DFT results

- amorphous MoO₃, OH coverage 4.1 nm⁻² (native MoOx model), reaction Ru(EtCp)2 → C14H17Ru* + H* (by C-H scission; Ru(EtCp)2 = bis(ethylcyclopentadienyl)ruthenium) at a full inhibitor layer of aniline (bound by aniline + OH* → C6H6N* + H2O; 2.7 per nm²), less one molecule per cell,, 1.46 nm² periodic slab model: rev-vdW-DF2//r2SCAN+rVV10 (remark: not checked against measurements; from a constrained structure, not a true saddle; its electronic state is in doubt; one patch of a glass that a learned potential made) ETS relative to the separated reactants 0.41 eV, activation barrier from the adsorbed state 1.25 eV, inhibitor-induced shift in transition-state energy (inhibited minus uninhibited surface, each at its best site) 0.15 eV
- pristine Ru(0001), reaction [C2H3O2]* + Ru(PhEt)(Et-chd) → [C2H3O2]Ru(PhEt)* + Et-chd (Ru(PhEt)(Et-chd) = (1-ethyl-1,4-cyclohexadiene)(ethylbenzene)ruthenium) at a full inhibitor layer of acetic acid (bound by AcOH → C2H3O2* + ½ H2; 7.6 per nm²), less one molecule per cell,, A = 1.57 nm², P = 10 Pa: transition-state theory on optB88-vdW//r2SCAN+rVV10 (remark: not checked against measurements; from a constrained structure, not a true saddle; with estimated vibrations) log10 of the reactive uptake coefficient at 250 °C -20.1
- amorphous Al₂O₃ with 7.2 OH/nm², reaction O-[C3H9Si]* + InCp → O-In* + [C3H9Si]C5H5 (InCp = (cyclopentadienyl)indium) at a full inhibitor layer of (dimethylamino)trimethylsilane (bound by SiMe3(NMe2) + H* → SiC3H9* + C2H7N; 2.7 per nm²), A = 1.11 nm², P = 10 Pa: transition-state theory on optB88-vdW//r2SCAN+rVV10 (remark: not checked against measurements; an unconfirmed saddle; one patch of a glass that a learned potential made; the slab has a lower form; with estimated vibrations) lg(k/s⁻¹) for the reaction starting from the adsorbed state, 250 °C -10.4
- pristine Cu(111), reaction [C4H9S]* + SiH3(NSi2H6) → NSi2H6* + [C4H9S]SiH3 at a full inhibitor layer of butanethiol (bound by BuSH → C4H9S* + ½ H2; 6.1 per nm²), A = 1.48 nm², P = 10 Pa: transition-state theory on r2SCAN+rVV10 (remark: not checked against measurements; a surface atom is drawn up, over an unknown barrier; from a constrained structure, not a true saddle; the final products' energy is unknown; with estimated vibrations) log10 of the net turnover frequency in s⁻¹ at 150 °C, neglecting competing reactions -56.7, log10 of the net turnover frequency in s⁻¹ at 250 °C, neglecting competing reactions -46.2, log10 of the net turnover frequency in s⁻¹ at 350 °C, neglecting competing reactions -39.1